Simulation summary

* NiWSiO6 (No. 4): r2SCAN+U maximum local magnetic moment 1.69 μB, saturation magnetization 0.00 T, ferromagnetic stabilization energy relative to the lowest competing magnetic order -3 meV per magnetic atom
* PtAu2CrO6 (No. 66): r2SCAN+U (remark: the magnetic order is undecided) maximum local magnetic moment 2.24 μB, saturation magnetization 0.24 T, magnitude of the spin polarization at the Fermi level 68 %, ferromagnetic stabilization energy relative to the lowest competing magnetic order 1 meV per magnetic atom
* Mn2Ga6P (No. 35): r²SCAN (remark: the magnetic order is undecided) maximum local magnetic moment 3.71 μB, saturation magnetization 0.00 T, magnitude of the spin polarization at the Fermi level 7 %
* Cm6NiTe2 (No. 189): r²SCAN maximum local magnetic moment 7.24 μB, saturation magnetization 2.16 T, magnitude of the spin polarization at the Fermi level 5 %, ferromagnetic stabilization energy relative to the lowest competing magnetic order 19 meV per magnetic atom
* InVTe3 (No. 166): HSE06+D3 maximum local magnetic moment 2.59 μB, saturation magnetization 0.00 T, ferromagnetic stabilization energy relative to the lowest competing magnetic order -16 meV per magnetic atom
* K4CaTi4Te9 (No. 156): r²SCAN maximum local magnetic moment 1.07 μB, saturation magnetization 0.05 T, magnitude of the spin polarization at the Fermi level 38 %, ferromagnetic stabilization energy relative to the lowest competing magnetic order -4 meV per magnetic atom
* Fe3Ga2 (I4/mmm): r²SCAN maximum local magnetic moment 2.73 μB, saturation magnetization 1.38 T, magnitude of the spin polarization at the Fermi level 45 %, ferromagnetic stabilization energy relative to the lowest competing magnetic order 18 meV per magnetic atom
* La2Ge (No. 139): r²SCAN maximum local magnetic moment 0.13 μB, saturation magnetization 0.06 T, magnitude of the spin polarization at the Fermi level 8 %
* Co4Ni4Pd (No. 139): r²SCAN maximum local magnetic moment 2.01 μB, saturation magnetization 1.24 T, magnitude of the spin polarization at the Fermi level 68 %, ferromagnetic stabilization energy relative to the lowest competing magnetic order 87 meV per magnetic atom
* MgFe2Al2GeV2O12 (No. 146): r2SCAN+U maximum local magnetic moment 3.90 μB, saturation magnetization 0.36 T
* Mn3RuN (Pm-3m): r²SCAN maximum local magnetic moment 3.05 μB, saturation magnetization 0.00 T, magnitude of the spin polarization at the Fermi level 0.00 %, ferromagnetic stabilization energy relative to the lowest competing magnetic order -204 meV per magnetic atom
* Cr2Ga3Si (P4/mmm): r²SCAN maximum local magnetic moment 3.06 μB, saturation magnetization 0.00 T, magnitude of the spin polarization at the Fermi level 0.00 %, ferromagnetic stabilization energy relative to the lowest competing magnetic order -134 meV per magnetic atom